Simulation summary

Calculations on BiThOF5 (space group P21/m, monoclinic) with r²SCAN yield an electronic permittivity by r2SCAN of 2.94.
With r²SCAN, we obtain for BiSI (space group F-43m, cubic) an electronic permittivity by r2SCAN of 6.48.
Calculations on HfB2O5 (space group I41/amd) with r²SCAN yield an electronic permittivity by r2SCAN of 3.38.
With r²SCAN, we obtain for Li2SnSe3 (space group P-31m, trigonal) an electronic permittivity by r2SCAN of 8.25.
With r²SCAN, we obtain for rhombohedral CsPbF3 an electronic permittivity by r2SCAN of 2.83.
Calculations on CsCuAu2S2 (space group Cmcm, orthorhombic) with r²SCAN yield an electronic permittivity by r2SCAN of 5.46.
With r²SCAN, we obtain for K3As7 (space group P1) an electronic permittivity by r2SCAN of 5.27.
With r²SCAN, we obtain for Ca2(CN2)Te (space group C2/m) an electronic permittivity by r2SCAN of 4.42.
Calculations on NaAg3Bi2O6 (space group P-6c2, hexagonal) with r²SCAN yield an electronic permittivity by r2SCAN of 6.00.
With r²SCAN, we obtain for cotunnite-type PbBr2 (space group Pnma, orthorhombic) an electronic permittivity by r2SCAN of 5.48.
Calculations on CaAg2GeS4 (space group Pmn21, orthorhombic) with r²SCAN yield an electronic permittivity by r2SCAN of 5.48.
Calculations on chalcopyrite ZnGeP2 with r²SCAN yield an electronic permittivity by r2SCAN of 10.57. In the lab, it shows an electronic permittivity of 10.07 (chalcopyrite).
With r²SCAN, we obtain for ZnGa2GeN4 (space group I-4) an electronic permittivity by r2SCAN of 5.55.
With r²SCAN, we obtain for Ba3LaAs3 (space group R3c) an electronic permittivity by r2SCAN of 9.83.
Calculations on elpasolite Rb2NaAlF6 (space group Fm-3m) with r²SCAN yield an electronic permittivity by r2SCAN of 2.05.
With r²SCAN, we obtain for K2GeTeS2 (space group C2/m, monoclinic) an electronic permittivity by r2SCAN of 4.20.
Calculations on Ba3MgTi2O8 (space group P-3m1, trigonal) with r²SCAN yield an electronic permittivity by r2SCAN of 3.72.
Calculations on CaGeF6 (space group Pna21, orthorhombic) with r²SCAN yield an electronic permittivity by r2SCAN of 2.04.
With r²SCAN, we obtain for zavaritskite (BiOF) an electronic permittivity by r2SCAN of 4.57.
With r²SCAN, we obtain for ordered Hf0.5Ti0.5NCl (space group Pmm2, orthorhombic) an electronic permittivity by r2SCAN of 6.06.
Calculations on LiBr3 (space group C2/m, monoclinic) with r²SCAN yield an electronic permittivity by r2SCAN of 5.47.
Calculations on PbLaO2Cl (space group Cmcm, orthorhombic) with r²SCAN yield an electronic permittivity by r2SCAN of 4.65.
With r²SCAN, we obtain for Ca3Al2N4 (space group C2/c) an electronic permittivity by r2SCAN of 5.06.
Calculations on YPO4 (space group F-43m, cubic) with r²SCAN yield an electronic permittivity by r2SCAN of 2.01.
Calculations on K3SeS2 (space group P31m) with r²SCAN yield an electronic permittivity by r2SCAN of 3.14.
Calculations on Li2BaSnS4 (space group I-42m, tetragonal) with r²SCAN yield an electronic permittivity by r2SCAN of 4.63.
With r²SCAN, we obtain for SrMgSi (space group Pnma, orthorhombic) an electronic permittivity by r2SCAN of 15.90.
Calculations on Ba2HgAs2 (space group Cmce, orthorhombic) with r²SCAN yield an electronic permittivity by r2SCAN of 8.16.
Calculations on CsMgCl3 (space group P63/mmc, hexagonal) with r²SCAN yield an electronic permittivity by r2SCAN of 2.68.
With r²SCAN, we obtain for NaGaTe2 (space group I-42d, tetragonal) an electronic permittivity by r2SCAN of 6.04.
Calculations on Al2Si3O8F2 (space group P1, triclinic) with r²SCAN yield an electronic permittivity by r2SCAN of 2.36.
With r²SCAN, we obtain for CuHgPS4 (space group Pna21) an electronic permittivity by r2SCAN of 7.64.